Computed values

half-Heusler FeZrTe was studied in r²SCAN, where its closest Fe–Te contact distance equals 2.62 Å and its closest Fe–Zr contact distance equals 2.62 Å.
Within r²SCAN, monoclinic K2BiHgO4 [C2] is found to have an electron effective mass mn* (density of states) of 1.2 m₀, a conduction-band effective DOS at room temperature of 3.1e+19 per cm³, an energy separation to the next conduction band of the same spin of 2.06 eV, a hole effective mass of 3.8 m₀, a density of states effective mass of holes of 5.6 m₀ and a hole effective density of states (Nv) at room temperature of 3.3e+20 per cm³.
MgPd7As2Te2 [I4/mmm] was studied in r²SCAN, where its L* (CIELAB colour) equals 86, its CIELAB red-green coordinate a* equals -1, its b* (CIELAB color) equals 5 and its C* equals 5.
Within r2SCAN+U, orthorhombic Y2CoO5 [Pnma] is found to have an average volume per atom of 13.1 Å^3/atom.
Within r²SCAN, hexagonal Gd3CdAlS7 [P63] is found to have a basal-plane hole effective mass of 2.0 m₀ and a mh* along c of 2.4 m₀.
cubic MgTaCoIr [F-43m] was studied in r²SCAN, where its enthalpy of formation equals -0.45 eV atom⁻¹.
Within r²SCAN, orthorhombic Mg5Pd6Ga [Immm] is found to have a Pd 4d PDOS at EF (states/eV/Pd atom) of 0.23, a Ga 4s PDOS at EF (states/eV/Ga atom) of 0.083 and a Ga 4p PDOS at EF (states/eV/Ga atom) of 0.67.
Within HSE, orthorhombic MnP3O9 [Pccn] is found to have a largest magnitude of the magnetisation integrated over one Mn-centred atomic sphere of 3.34 μB.